AgIn3Sb2Te2 (space group P-4m2)
functional: r2SCAN+rVV10
phonon mean free path at 50% cumulative lattice thermal conductivity at room temperature (BTE, r2SCAN): 42.6 nm
four-phonon (4ph) share of scattering among the phonons responsible for heat transport at room temperature from the Peierls–Boltzmann equation in r2SCAN: 28.5 %

HgSnS3 (space group P21/m)
functional: r2SCAN+rVV10
phonon mean free path at 50% cumulative lattice thermal conductivity at room temperature (BTE, r2SCAN): 8.8 nm
four-phonon (4ph) share of scattering among the phonons responsible for heat transport at room temperature from the Peierls–Boltzmann equation in r2SCAN: 18.5 %

ScNbN2 (space group P63/mmc)
functional: r2SCAN meta-GGA
phonon mean free path at 50% cumulative lattice thermal conductivity at room temperature (BTE, r2SCAN): 128.0 nm
four-phonon (4ph) share of scattering among the phonons responsible for heat transport at room temperature from the Peierls–Boltzmann equation in r2SCAN: 3.1 %

CaGd4ON4 (space group I4/m)
functional: r2SCAN meta-GGA
phonon mean free path at 50% cumulative lattice thermal conductivity at room temperature (BTE, r2SCAN): 55.5 nm
four-phonon (4ph) share of scattering among the phonons responsible for heat transport at room temperature from the Peierls–Boltzmann equation in r2SCAN: 9.2 %

monoclinic Bi2Te2O5(TeO3)2
functional: r2SCAN meta-GGA
phonon mean free path at 50% cumulative lattice thermal conductivity at room temperature (BTE, r2SCAN): 4.2 nm
four-phonon (4ph) share of scattering among the phonons responsible for heat transport at room temperature from the Peierls–Boltzmann equation in r2SCAN: 19.4 %

Cs3FeO3 (space group P21/c)
functional: r2SCAN meta-GGA
phonon mean free path at 50% cumulative lattice thermal conductivity at room temperature (BTE, r2SCAN): 3.4 nm
four-phonon (4ph) share of scattering among the phonons responsible for heat transport at room temperature from the Peierls–Boltzmann equation in r2SCAN: 17.6 %

Zn3MnSe4 (space group P-43m)
functional: r2SCAN meta-GGA
phonon mean free path at 50% cumulative lattice thermal conductivity at room temperature (BTE, r2SCAN): 148.8 nm
four-phonon (4ph) share of scattering among the phonons responsible for heat transport at room temperature from the Peierls–Boltzmann equation in r2SCAN: 16.5 %

Bi8Te3 (space group R-3m)
functional: r2SCAN+rVV10
phonon mean free path at 50% cumulative lattice thermal conductivity at room temperature (BTE, r2SCAN): 16.8 nm
four-phonon (4ph) share of scattering among the phonons responsible for heat transport at room temperature from the Peierls–Boltzmann equation in r2SCAN: 22.6 %

ThOs4B4 (space group P42/n)
functional: r2SCAN meta-GGA
phonon mean free path at 50% cumulative lattice thermal conductivity at room temperature (BTE, r2SCAN): 53.1 nm
four-phonon (4ph) share of scattering among the phonons responsible for heat transport at room temperature from the Peierls–Boltzmann equation in r2SCAN: 3.6 %
increase in κ_L from natural abundance to isotopically pure at room temperature in r2SCAN: 2.2 %

AgCu2AsTe4 (space group I-42m)
functional: r2SCAN meta-GGA
phonon mean free path at 50% cumulative lattice thermal conductivity at room temperature (BTE, r2SCAN): 46.6 nm
proportion of the scattering of heat-conducting phonons due to four-phonon processes at room temperature with the r²SCAN meta-GGA: 19.6 %

TeSeBr (space group P-1)
functional: r2SCAN+rVV10
phonon mean free path at 50% cumulative lattice thermal conductivity at room temperature (BTE, r2SCAN): 5.6 nm
four-phonon (4ph) share of scattering among the phonons responsible for heat transport at room temperature from the Peierls–Boltzmann equation in r2SCAN: 14.9 %

Cu2InTe3 (space group Cc)
functional: r2SCAN+rVV10
phonon mean free path at 50% cumulative lattice thermal conductivity at room temperature (BTE, r2SCAN): 163.9 nm
four-phonon (4ph) share of scattering among the phonons responsible for heat transport at room temperature from the Peierls–Boltzmann equation in r2SCAN: 19.2 %

Tb2CTe (space group P63/mmc)
functional: r2SCAN meta-GGA
phonon mean free path at 50% cumulative lattice thermal conductivity at room temperature (BTE, r2SCAN): 14.6 nm
four-phonon (4ph) share of scattering among the phonons responsible for heat transport at room temperature from the Peierls–Boltzmann equation in r2SCAN: 12.0 %

Al6IrO12 (space group R-3)
functional: r2SCAN meta-GGA
phonon mean free path at 50% cumulative lattice thermal conductivity at room temperature (BTE, r2SCAN): 45.5 nm
four-phonon (4ph) share of scattering among the phonons responsible for heat transport at room temperature from the Peierls–Boltzmann equation in r2SCAN: 3.1 %

Ca4GdSe5 (space group I4/mmm)
functional: r2SCAN meta-GGA
phonon mean free path at 50% cumulative lattice thermal conductivity at room temperature (BTE, r2SCAN): 44.1 nm
four-phonon (4ph) share of scattering among the phonons responsible for heat transport at room temperature from the Peierls–Boltzmann equation in r2SCAN: 11.7 %

PdIr2F9 (space group P321)
functional: r2SCAN meta-GGA
phonon mean free path at 50% cumulative lattice thermal conductivity at room temperature (BTE, r2SCAN): 28.4 nm
four-phonon (4ph) share of scattering among the phonons responsible for heat transport at room temperature from the Peierls–Boltzmann equation in r2SCAN: 16.4 %

MgBePb2As4 (space group I-4)
functional: r2SCAN+rVV10
phonon mean free path at 50% cumulative lattice thermal conductivity at room temperature (BTE, r2SCAN): 249.4 nm
four-phonon (4ph) share of scattering among the phonons responsible for heat transport at room temperature from the Peierls–Boltzmann equation in r2SCAN: 11.7 %

kesterite Cu2ZnSnSe4
functional: r2SCAN meta-GGA
phonon mean free path at 50% cumulative lattice thermal conductivity at room temperature (BTE, r2SCAN): 226.4 nm
four-phonon (4ph) share of scattering among the phonons responsible for heat transport at room temperature from the Peierls–Boltzmann equation in r2SCAN: 17.0 %

AlAsO3 (space group R-3)
functional: r2SCAN+rVV10
phonon mean free path at 50% cumulative lattice thermal conductivity at room temperature (BTE, r2SCAN): 166.3 nm
direction-averaged phonon thermal conductivity of the isotopically pure crystal at room temperature from the Boltzmann transport equation with r2SCAN: 38.32 W m⁻¹ K⁻¹
four-phonon (4ph) share of scattering among the phonons responsible for heat transport at room temperature from the Peierls–Boltzmann equation in r2SCAN: 1.9 %

Sr2Ga2O5 (space group Pbca)
functional: r2SCAN meta-GGA
phonon mean free path at 50% cumulative lattice thermal conductivity at room temperature (BTE, r2SCAN): 41.7 nm
direction-averaged phonon thermal conductivity of the isotopically pure crystal at room temperature from the Boltzmann transport equation with r2SCAN: 2.39 W m⁻¹ K⁻¹
four-phonon (4ph) share of scattering among the phonons responsible for heat transport at room temperature from the Peierls–Boltzmann equation in r2SCAN: 12.3 %

Y4InN3 (space group P63/mmc)
functional: r2SCAN meta-GGA
phonon mean free path at 50% cumulative lattice thermal conductivity at room temperature (BTE, r2SCAN): 16.1 nm
four-phonon (4ph) share of scattering among the phonons responsible for heat transport at room temperature from the Peierls–Boltzmann equation in r2SCAN: 4.9 %

Y3InTe2 (space group Immm)
functional: r2SCAN+rVV10
phonon mean free path at 50% cumulative lattice thermal conductivity at room temperature (BTE, r2SCAN): 35.4 nm
four-phonon (4ph) share of scattering among the phonons responsible for heat transport at room temperature from the Peierls–Boltzmann equation in r2SCAN: 10.0 %

InGeAs (space group Imm2)
functional: r2SCAN+rVV10
phonon mean free path at 50% cumulative lattice thermal conductivity at room temperature (BTE, r2SCAN): 255.9 nm
four-phonon (4ph) share of scattering among the phonons responsible for heat transport at room temperature from the Peierls–Boltzmann equation in r2SCAN: 12.5 %

Cu2GeTe2S (space group Imm2)
functional: r2SCAN+rVV10
phonon mean free path at 50% cumulative lattice thermal conductivity at room temperature (BTE, r2SCAN): 59.4 nm
four-phonon (4ph) share of scattering among the phonons responsible for heat transport at room temperature from the Peierls–Boltzmann equation in r2SCAN: 11.5 %